Computed values

Task: estimate the G0W0@r²SCAN, before the exciton result for InMg2SbO6 (R3, #146).
Answer: computed band gap by G0W0, before the exciton 4.79 eV

Task: estimate the G0W0@r²SCAN, before the exciton result for InGa3O6 (P-1).
Answer: computed band gap by G0W0, before the exciton 4.37 eV